We ran r2SCAN+rVV10 with dielectric-dependent hybrid r2SCAN band edges on the cubic GaAs(110)/tetragonal ZnSnP2(110) heterojunction (remark: not checked against measurements) and found that its valence offset (film less substrate) is 0.31 eV and its conduction offset (film less substrate) is -0.13 eV. In experiments on the interface of GaAs with ZnSnP2, the valence band offset is 0.13 eV (GaAs's edge is the higher) and the conduction band offset is 0.03 eV (in size, staggered gaps).
We ran r2SCAN+rVV10 with HSE06 band edges on the tetragonal AlInP2(100) [zincblende (110)]/hexagonal InN(11-20) heterojunction and found that its valence offset (film less substrate) is 0.99 eV and its conduction offset (film less substrate) is 2.49 eV.